First-principles data

* orthorhombic BaCdZnAs2 in Pnma, wavelength: 940, thickness: 600, diameter: 5, bias: 1.2, gap: HSE06, bands: hse06: a photodiode's simulation (drift-diffusion, with HSE06's gap and carriers and r2SCAN's spectrum) photodetector bandwidth 14.58 GHz, QE (λ = 940 nm) 94 %, bandwidth-efficiency product 13.67 GHz, photocurrent density at saturation 5905.7 A/cm²
* monoclinic IrP2 in C2/c, wavelength: 630, thickness: 600, diameter: 10, bias: 0.5, gap: HSE06, bands: semilocal: a photodiode's simulation (drift-diffusion, with HSE06's gap and AMSET on r2SCAN's bands) photodetector bandwidth 22.52 GHz, QE (λ = 630 nm) 71 %, bandwidth-efficiency product 16.10 GHz, photocurrent density at saturation 5593.0 A/cm²
* monoclinic CaMgAl4C4 in P2/m, wavelength: 405, thickness: 400, diameter: 20, bias: 0.8, gap: HSE06, bands: semilocal: a photodiode's simulation (drift-diffusion, with HSE06's gap and AMSET on r2SCAN's bands) photodetector bandwidth 18.27 GHz, QE (λ = 405 nm) 33 %, bandwidth-efficiency product 6.07 GHz, photocurrent density at saturation 7089.2 A/cm²
* rhombohedral TlMg2SbO6 in R-3: a photodiode's simulation (drift-diffusion, with HSE06's gap and AMSET on r2SCAN's bands) photodetector bandwidth 19.80 GHz, bandwidth-efficiency product 19.80 GHz, photocurrent density at saturation 2129.2 A/cm², QE (λ = 266 nm) 100 %
* zinc-blende BAs, wavelength: 266, thickness: 1000, diameter: 30, bias: 2, gap: HSE06, bands: semilocal: a photodiode's simulation (drift-diffusion, with HSE06's gap and AMSET on r2SCAN's bands) photodetector bandwidth 43.47 GHz, QE (λ = 266 nm) 100 %, bandwidth-efficiency product 43.47 GHz, photocurrent density at saturation 5200.9 A/cm²
* tetragonal TlGaAl2As4 in I-42m, wavelength: 630, thickness: 600, diameter: 10, bias: 0.5, gap: HSE06, bands: semilocal: a photodiode's simulation (drift-diffusion, with HSE06's gap and AMSET on r2SCAN's bands) photodetector bandwidth 71.93 GHz, QE (λ = 630 nm) 99 %, bandwidth-efficiency product 71.02 GHz, photocurrent density at saturation 10048.5 A/cm²
* orthorhombic HgIBr in Cmc21, wavelength: 355, thickness: 2000, diameter: 50, bias: 3, gap: HSE06, bands: semilocal: a photodiode's simulation (drift-diffusion, with HSE06's gap and AMSET on r2SCAN's bands) photodetector bandwidth 0.31 GHz, QE (λ = 355 nm) 100 %, bandwidth-efficiency product 0.31 GHz, photocurrent density at saturation 21.0 A/cm²
* MgZnTe2 in I-42d, wavelength: 455, thickness: 2000, diameter: 80, bias: 5, gap: HSE06, bands: semilocal: a photodiode's simulation (drift-diffusion, with HSE06's gap and AMSET on r2SCAN's bands) photodetector bandwidth 9.39 GHz, QE (λ = 455 nm) 99 %, bandwidth-efficiency product 9.33 GHz, photocurrent density at saturation 806.2 A/cm²
* tetragonal CeMgSbN in P4/nmm: a photodiode's simulation (drift-diffusion, with HSE06's gap and carriers and r2SCAN's spectrum) photodetector bandwidth 5.89 GHz, bandwidth-efficiency product 5.89 GHz, photocurrent density at saturation 819.3 A/cm², QE (λ = 850 nm) 100 %
* rhombohedral ordered Hg0.8Zn0.2Br2 in R-3m, wavelength: 355, thickness: 2000, diameter: 50, bias: 3, gap: HSE06, bands: semilocal: a photodiode's simulation (drift-diffusion, with HSE06's gap and AMSET on r2SCAN's bands) photodetector bandwidth 1.55 GHz, QE (λ = 355 nm) 100 %, bandwidth-efficiency product 1.55 GHz, photocurrent density at saturation 127.2 A/cm²
* monoclinic Y3ONS2 in C2/m: a photodiode's simulation (drift-diffusion, with HSE06's gap and AMSET on r2SCAN's bands) photodetector bandwidth 3.33 GHz, bandwidth-efficiency product 3.33 GHz, photocurrent density at saturation 444.3 A/cm², QE (λ = 266 nm) 100 %
* tetragonal Na3Bi4O4Cl7 in I4/mmm, wavelength: 248, thickness: 2000, diameter: 80, bias: 5, gap: HSE06, bands: semilocal: a photodiode's simulation (drift-diffusion, with HSE06's gap and AMSET on r2SCAN's bands) photodetector bandwidth 0.99 GHz, QE (λ = 248 nm) 100 %, bandwidth-efficiency product 0.99 GHz, photocurrent density at saturation 175.1 A/cm²
* tetragonal HfOS in P4/nmm, wavelength: 355, thickness: 2000, diameter: 80, bias: 5, gap: HSE06, bands: semilocal: a photodiode's simulation (drift-diffusion, with HSE06's gap and AMSET on r2SCAN's bands) photodetector bandwidth 5.24 GHz, QE (λ = 355 nm) 100 %, bandwidth-efficiency product 5.24 GHz, photocurrent density at saturation 647.8 A/cm²
* SrNdGaGeO6 in P-1, wavelength: 248, thickness: 2000, diameter: 50, bias: 3, gap: HSE06, bands: semilocal: a photodiode's simulation (drift-diffusion, with HSE06's gap and AMSET on r2SCAN's bands) photodetector bandwidth 6.37 GHz, QE (λ = 248 nm) 100 %, bandwidth-efficiency product 6.37 GHz, photocurrent density at saturation 902.7 A/cm²
* monoclinic SrLaGaSnO6 in Pc, wavelength: 193, thickness: 2000, diameter: 50, bias: 3, gap: HSE06, bands: semilocal: a photodiode's simulation (drift-diffusion, with HSE06's gap and AMSET on r2SCAN's bands) photodetector bandwidth 4.68 GHz, QE (λ = 193 nm) 100 %, bandwidth-efficiency product 4.68 GHz, photocurrent density at saturation 588.5 A/cm²